Simulation summary

With PBE+D3, we obtain for InGaAl2P3As (No. 6) (remark: doubtful: it includes the strain energy of another functional's geometry) a mixing energy relative to Ga2Al2P3As and In2Al2P3As in the Pm structure of 2.066 meV per atom.